1. Si vacancy near the interface of HfO2/SiO2 on Si0.75Ge0.25(001) strained to Si, 7.3 Å into the Si0.75Ge0.25 from interface 1, the upper (001) face of Si0.75Ge0.25 against SiO2, at a site bonded to 2 Ge + 2 Si: r2SCAN (remark: one site in one model; one charge is only metastable; not converged with the cell's size; a charge may be bound only by the small cell; an unsure charge correction; the same calculation in HSE06 missed its lab check) trap energy E_T − E_V for the 0/-4 transition, with respect to the Si0.75Ge0.25 valence band -0.20 eV, trap energy E_T − E_V for the -2/-4 transition, with respect to the Si0.75Ge0.25 valence band -0.76 eV
2. SiO2 on Si0.75Ge0.25(001) strained to Si, Si dangling bond (backed by two Si and one Ge, a model of the Pb1 centre) near the interface, 1.0 Å into the Si0.75Ge0.25 from interface 1: TASK (remark: one site in one model; the same calculation in HSE06 failed its lab check on Si and SiC) trap energy E_T − E_V for the 0/-1 transition, with respect to the Si0.75Ge0.25 valence band 0.63 eV